At the HSE03 level, ordered In0.75Al0.25P0.75As0.25 (space group #6) shows a calculated smallest valence-to-conduction band gap at the same k-point of 1.386 eV.